Calculated properties

Compound  Symmetry  Case  Functional  Remark  Result
a-GaZnO (Ga:Zn = 5:1)  -  O atom (neighbours Ga at 1.82 Å (which has 4 O), Ga at 1.84 Å (3 O), Ga at 1.88 Å (5 O); 2.59 Å from the defect) at an O vacancy holding two H (charge 0; as two H on metals; the missing O was bonded to 3 Ga; nearest metals Ga at 1.7 Å, Ga at 1.9 Å, Ga at 2.3 Å, Ga at 3.3 Å and Ga at 3.4 Å)  LAK ΔSCF on r2SCAN geometries  not checked against measurements; a learned potential made the glass  O 1s BE shift vs. mean O BE of the defect-free film 0.04 eV
Ti2CN  I41/amd  Fe migration by the vacancy mechanism, an ordered alloy, on Ti's site, paired with a vacancy of Ti  optB86b-vdW on r2SCAN geometries  not checked against measurements; activation energies built on it missed their lab check  migration barrier in all three dimensions 3.61 eV; maximum saddle-point energy of the dopant-moving jumps, with the lowest dopant–vacancy pair as zero 2.26 eV
diamond cubic Si  Fd-3m  Al on Si's site next to B on Si's site, net spin 0 μB at charge 0 and 1 μB at charge -1  DD-r2SCAN  such values missed their lab check  E_rel (q = 0, from the q = -1 geometry) 0.01 eV; Huang-Rhys parameter for charge state 0, from the relaxed geometry of charge state -1 0.43; ħω_eff, charge state q = 0, along the 0/-1 configuration coordinate 30 meV; E_rel (q = -1, from the q = 0 geometry) 0.05 eV; Huang-Rhys parameter for charge state -1, from the relaxed geometry of charge state 0 1.2; ħω_eff, charge state q = -1, along the 0/-1 configuration coordinate 43 meV
Ce-doped rutile GeO2 (P42/mnm) with 2.08% of the Ge sites substituted (7.5×10²⁰ cm⁻³)  -  periodic array of neutral dopants, at the undoped r2SCAN lattice, site symmetry mmm, no spin-orbit coupling  TASK on r2SCAN geometries  not checked against measurements; another form is close in energy, and other methods may prefer it  number of free carriers per dopant atom in the host bands 0.00
anatase TiO2  I41/amd  In on Ti's site  r2SCAN meta-GGA  the spin is unsure  number of unpaired electrons (q = +2) 1; In local moment for q = +2 (PAW sphere) 0.00 Bohr magnetons
GaAs(110) (clean surface)  -  etch step (*As)2(*AsBr)GaBr → the surface without it + GaBr(g) (GaBr leaving; once the site has reacted with 1 Br2), 1.35 nm² cell  r2SCAN+rVV10  a structure isn't fully relaxed; it's only for a move to another site; the saddle may be that of another motion  Ga-As distance at the transition state (a bond that the reaction breaks, shortest of 3) 3.00 Å; Ga-As distance at the transition state (a bond that the reaction breaks, longest of 3) 5.28 Å
H2(a) → 2 H(a) over Ru(0001) predosed with F to 11.8 atoms/nm²  -  1.02 nm² cell  optB88-vdW//rev-vdW-DF2  not checked against measurements  ΔE of reaction with adsorbates at infinite separation 0.12 eV
bixbyite In2O3  Ia-3  Hf on In's site next to interstitial O, charge 0, spin 1/2, on the In site with 6 O at a mean 2.19 Å, about C1 symmetry, nucleus: In with 6 O at 2.10 to 2.23 Å, 2.1 Å from the atom with the most spin  HSE06 hybrid DFT  this charge is never the stable one; the isotropic part lacks core polarization  A(¹¹⁵In) principal value (smallest in magnitude) -66.3 MHz; indium-115 hyperfine tensor eigenvalue with the second-largest absolute value -66.8 MHz; ¹¹⁵In HFC tensor principal value of greatest magnitude -71.9 MHz